Computed values

## monoclinic InGaZnO4 (IGZO) in P2/m, No. 10, Vac_In-W_In complex, Ga and Zn ordered in rows, charge +1, spin 1/2, on the In site with 6 O at a mean 2.19 Å and the In site with 6 O at a mean 2.19 Å, about C1 symmetry, nucleus: In with 6 O at 2.09 to 2.28 Å, 2.23 Å from the atom with the most spin
PBEsol on HSE06 geometries results
remark: the isotropic part lacks core polarization
isotropic ¹¹⁵In hyperfine coupling a: -86.4 MHz
axial ¹¹⁵In hyperfine coupling b (A∥ = a + 2b): -1.65 MHz

## reaction Si(SiH3)F(g) + e⁻ → SiF(g) + SiH3⁻(g)
B2GP-PLYP-D3(BJ)//ωB97X-D3(BJ) results
remark: not checked against measurements
thermochemical threshold energy at 0 K: 1.10 eV

## the gas-phase reaction In(iPr-fmd)3 + NH3 → In(NH2)(iPr-fmd)2 + HiPr-fmd, iPr-fmd: N,N'-diisopropylformamidinato
ωB97M-V//PBE0-D3(BJ) results
remark: not checked against measurements; the saddle lies below the separated products; the barrier from the reactants' complex may be much higher
activation enthalpy at 298 K (one step, from separated reactants): 0.8 kJ/mol
Gibbs energy of activation at 298 K and 1 bar (one step, from separated reactants): 42 kJ/mol
Gibbs energy of activation at 500 K and 1 bar (one step, from separated reactants): 70 kJ/mol
Gibbs energy of activation at 700 K and 1 bar (one step, from separated reactants): 98 kJ/mol

## monoclinic HfO2 in P21/c, Sr on Hf's site next to interstitial H, net spin 0 μB at charge +1 and 1 μB at charge 0
DD-r²SCAN results
remark: one charge is never the lowest (negative U); the host also self-traps holes; such values missed their lab check
vertical photoionization energy (hole release from charge +1): 5.68 eV

## Si dangling bond (backed by two Ge and one O) with added S near the interface of HfO2/SiO2 on Si0.75Ge0.25(001) strained to Si, 0.4 Å into the Si0.75Ge0.25 from interface 4, lower (001) face of Si0.75Ge0.25 against SiO2
r2SCAN meta-GGA results
remark: one site in one model; the site was built around H, so may be tight; a lower structure may be missing; not checked against measurements
passivation reaction energy (negative if exothermic) exchanging atoms with orthorhombic S8 (Fermi level at mid-gap of Si0.75Ge0.25): -1.79 eV
passivation reaction energy (negative if exothermic) from H2S, releasing H2 (Fermi level at mid-gap of Si0.75Ge0.25): -1.51 eV

## reaction SbO2(OH)⁺(g) → SbO2⁺(g) + OH(g)
ωB97M-V//ωB97X-D3(BJ) results
remark: not checked against measurements; unsure, as CCSD(T) disagrees; a ground state's spin is unsure
dissociation energy at 0 K: 1.89 eV

## Au4 cluster on freestanding monolayer MoS2 with one in 16 top S atoms missing, lowest-energy non-flat-lying structure
r²SCAN+rVV10 results
shortest Au-Au distance within the cluster: 2.56 Å
shortest distance to a surface S atom: 2.40 Å
net Bader charge on the cluster: -0.45 e
net Hirshfeld spin moment on the cluster: 0.0 μB
adhesion energy against the free cluster frozen in this shape (positive if bound): 4.24 eV

## the reaction Ta(CH3O)2(NH3)* → Ta(CH3O)2* + NH3* on N-terminated ε-TaN(10-11)
harmonic transition-state theory on RPBE//rev-vdW-DF2 results
remark: the barrier may be too low, as DFT didn't follow the whole path
log10 of the forward rate constant in s⁻¹ (200 °C): 8.8
log10 of the forward rate constant in s⁻¹ (300 °C): 9.6
log10 of the forward rate constant in s⁻¹ (400 °C): 10.2
log10 of the backward rate constant in s⁻¹ (300 °C, per site at unit coverages): 2.4

## single phosphorus solute atom on a substitutional site 4.6 Å below the (110) surface of niobium
RPBE on rescaled rev-vdW-DF2 geometries results
remark: the same calculation in rev-vdW-DF2 missed its lab check on pure metals
substitution energy (P taken from gaseous PH3 minus 3/2 H2, Nb returned to solid Nb): -0.90 eV

## InAl7N8 in Cm, As on N's site, an ordered alloy, on the 2a site with 4 Al neighbours at a mean 1.94 Å
r2SCAN meta-GGA results
distance from the As atom to its nearest neighbour, N (charge +6): 1.85 Å
displacement of the As atom from the lattice site (charge +6): 1.42 Å
distance from the As atom to its nearest neighbour, Al (charge +1): 2.30 Å
displacement of the As atom from the lattice site (charge +1): 0.07 Å
distance from the As atom to its nearest neighbour, Al (charge 0): 2.27 Å
displacement of the As atom from the lattice site (charge 0): 0.09 Å

## (La, Al) co-substituted perovskite SrTiO3 (1 La on Sr sites and 1 Al on Ti sites per 4 formula units), lowest arrangement found, (111) film at 0% biaxial strain, space group P1, pseudocubic axes a ≤ b ≤ c, single domain at 0 K and fixed strain
r²SCAN+rVV10 with PBEsol's Born charges and ε∞ results
remark: this method missed its lab check; a very soft mode makes the permittivity uncertain normal to the film; functionals disagree on how polar it is; for one orientation of the dopants; omits the quantum motion that keeps real SrTiO3 non-polar
lowest principal static permittivity: 59.5
middle principal static permittivity: 94.7
highest principal static permittivity: 239

## rock-salt MgO with 2 Be for Mg in 16 formula units, one quasi-random cell, (111) film at -2% biaxial strain, space group P1, pseudocubic axes a ≤ b ≤ c, single domain at 0 K and fixed strain
DFT-LDA results
remark: the same calculation in r2SCAN+rVV10 missed its lab check; r2SCAN+rVV10 misses the rise in permittivity seen in real (Be,Mg)O films
lowest principal static permittivity: 9.01
middle principal static permittivity: 10.2
highest principal static permittivity: 10.6